tetragonal ordered PbSe₀.₅Te₀.₅ in P4/mmm, #123 by GFN1-xTB (tight binding) -> energy relative to the Imma order 27.39 meV/atom